{"compound": "LaInOSe2", "space_group": "Aem2", "method": "TM", "remark": "doubtful: it includes the strain energy of another functional's geometry", "ΔH_f [eV/atom]": -1.9}
{"compound": "MnRu2In3", "space_group": "P4/mmm", "method": "r2SCAN meta-GGA", "ΔH_f [eV/atom]": 0.0}
{"compound": "Sr2Pd4As3Sb", "space_group": "P-4m2", "method": "PET-OMat-S (machine-learned potential)", "ΔH_f [eV/atom]": -0.7}
{"compound": "La2Rh4CoBi3", "space_group": "P-4m2", "method": "GGA-PBEsol", "ΔH_f [eV/atom]": -0.4}
{"compound": "Sr2NiReO6", "space_group": "Fm-3m", "method": "r2SCAN meta-GGA", "ΔH_f [eV/atom]": -2.3}
{"compound": "Sr3Cu2Zn2Sb4", "space_group": "P-3m1", "method": "SOGGA", "ΔH_f [eV/atom]": -0.6}
{"compound": "V3Nb2", "space_group": "R-3m", "method": "SevenNet-l3i5 (machine-learned potential)", "ΔH_f [eV/atom]": 0.0}
{"compound": "BaGe2P2", "space_group": "R-3m", "method": "r2SCAN+rVV10", "remark": "doubtful: it includes the strain energy of another functional's geometry", "ΔH_f [eV/atom]": -0.4}
{"compound": "Nb2CrRu", "space_group": "Fm-3m", "method": "TM", "ΔH_f [eV/atom]": -0.2}
{"compound": "Ti2IrPtCu2Al2", "space_group": "P-4m2", "method": "RPA@r2SCAN", "ΔH_f [eV/atom]": -0.7}
{"compound": "Ta3Mo5", "space_group": "Imm2", "method": "PET-OMat-S (machine-learned potential)", "ΔH_f [eV/atom]": -0.1}
{"compound": "Pb2CdSnTe4", "space_group": "Cccm", "method": "AM05", "remark": "doubtful: it includes the strain energy of another functional's geometry", "ΔH_f [eV/atom]": -0.3}
{"compound": "Rh3NiCu2", "space_group": "P4mm", "method": "r2SCAN-L", "remark": "doubtful: it includes the strain energy of another functional's geometry", "ΔH_f [eV/atom]": 0.1}
{"compound": "Y5Zn3", "space_group": "P6_3/mcm", "method": "OFR2", "remark": "doubtful: it includes the strain energy of another functional's geometry", "ΔH_f [eV/atom]": -0.2}
{"compound": "In5GaAlP7", "space_group": "R3m", "method": "PET-OMat-S (machine-learned potential)", "ΔH_f [eV/atom]": -0.3}
{"compound": "BeZn3S4", "space_group": "P-43m", "method": "r2SCAN meta-GGA", "ΔH_f [eV/atom]": -1.0}
{"compound": "RuCrSb2", "space_group": "Pmc2_1", "method": "HSE06 hybrid DFT", "remark": "doubtful: it includes the strain energy of another functional's geometry", "ΔH_f [eV/atom]": -0.2}
{"compound": "V6MoMn", "space_group": "Cmmm", "method": "RPA@r2SCAN", "ΔH_f [eV/atom]": -0.1}
{"compound": "Ta2Pt2GeSi", "space_group": "Pmc2_1", "method": "vdW-DF2", "ΔH_f [eV/atom]": -0.3}
{"compound": "Hf2ReRh", "space_group": "P4/mmm", "method": "RPA@r2SCAN", "ΔH_f [eV/atom]": -0.7}
{"compound": "SrHg2Sn2", "space_group": "P2_1/m", "method": "HSE06 hybrid DFT", "ΔH_f [eV/atom]": -0.3}
{"compound": "Ba2In2O5", "space_group": "Ima2", "method": "GGA-PBEsol", "ΔH_f [eV/atom]": -2.2}
{"compound": "ScHfIn", "space_group": "P4/nmm", "method": "PET-MAD-S 1.6 (machine-learned potential)", "ΔH_f [eV/atom]": -0.3}
{"compound": "Sb3S4", "space_group": "R-3m", "method": "DFT-LDA", "ΔH_f [eV/atom]": -0.3}